DFT (r2SCAN) gives amorphous Co55B30W15 (remark: a learned potential made the glass; this method failed its lab check) a κ_lat at T = 300 K of 0.67 W/m·K.